Calculations on Ti2SiCN2 (P3m1) with PET-OMat-S (machine-learned potential) yield a formation energy of -0.96 eV/atom.
With DFT-PBE, we obtain for CuAlSSe (R3m) a formation energy of -0.66 eV/atom.
Calculations on η-Ta2N3 (Pnma) with DFT (LDA) (remark: doubtful: it includes the strain energy of another functional's geometry) yield a formation energy of -1.49 eV/atom.
Calculations on GaAl2N3 (P-3m1) with PET-OMat-S (machine-learned potential) yield a formation energy of -0.85 eV/atom.
Calculations on CoNi3Si8 (Cmmm) with DFT-r2SCAN (remark: doubtful: it includes the strain energy of another functional's geometry) yield a formation energy of -0.39 eV/atom.
With DFT-r2SCAN, we obtain for MoCo3GeSi3 (R3) (remark: doubtful: it includes the strain energy of another functional's geometry) a formation energy of -0.22 eV/atom.
Calculations on PbWS3Se (P3m1) with SevenNet-l3i5 (machine-learned potential) (remark: doubtful: it includes the strain energy of another functional's geometry) yield a formation energy of -0.13 eV/atom.
Calculations on RuRhGa2 (P4/mmm) with PW91 (remark: doubtful: it includes the strain energy of another functional's geometry) yield a formation energy of -0.45 eV/atom.
With DFT-PBE, we obtain for Ti4Si3Ge (C2/m) a formation energy of -0.51 eV/atom.
Calculations on VSnS4 (P-3m1) with optB88-vdW (remark: doubtful: it includes the strain energy of another functional's geometry) yield a formation energy of -0.76 eV/atom.
With r²SCAN+rVV10, we obtain for W2O3S3 (Cmm2) a formation energy of -1.17 eV/atom.
With DFT-r2SCAN, we obtain for Mg2BVO6 (R3) (remark: doubtful: it includes the strain energy of another functional's geometry) a formation energy of -2.75 eV/atom.
Calculations on RbSrBi (Imm2) with DFT-PBEsol yield a formation energy of -0.47 eV/atom.
With MACE-MPA-0 (machine-learned potential), we obtain for Ge2V2Te5 (P-3m1) (remark: doubtful: it includes the strain energy of another functional's geometry) a formation energy of -0.13 eV/atom.
With PBE+D3(BJ), we obtain for In8Te2Se5S (P3m1) a formation energy of -0.43 eV/atom.
Calculations on In2BAsSb2 (P3m1) with DFT-PBE yield a formation energy of 0.20 eV/atom.